Calculated properties

With PBEsol+D3, we obtain for ordered Cd0.25Mg0.75Se in Amm2 a volume of 27 Å³ per atom.
With AM05, we obtain for Ni3CuBi2 in P-6m2 (on the lattice of Ni3CuIn2) a density of states within about 0.2 eV of the Fermi level of 0.528 states/eV per atom.
Calculations on ordered In0.5Ga0.5S in P-6m2 with r²SCAN+D3(BJ) yield an electron effective mass of 0.19 electron masses.
Calculations on CuGaPCl in I212121 ((001) in-plane biaxial strain of -0.5%) with GGA-PBE yield a lattice constant a of 5.621 Å, a lattice constant b of 5.760 Å, a lattice constant c of 10.76 Å, a density of 3.806 g/cm³, a mean distance to the nearest neighbour of 2.317 Å and a shortest distance from P to its first shell of neighbours of 2.213 Å.
Calculations on HfSn2O6 in P-3m1 with GGA-PBEsol yield a formation energy of -2.2 eV per atom.
With revTPSS, we obtain for Au3Ge in Fm-3m (at 15 GPa) a density of states within about 0.2 eV of the Fermi level of 0.168 states/eV per atom and a mean Fermi velocity of 12.44 10⁵ m/s.
With PET-MAD-S 1.6 (machine-learned potential), we obtain for ordered Hf0.5Zr0.5N in P-6m2 (under uniaxial strain of +3.6% in the [0001] direction) (remark: without LO-TO splitting) a highest zone-center phonon of 597 cm⁻¹.
Calculations on GeS2O6 in P21/c with r²SCAN yield a volume of 13 Å³ per atom.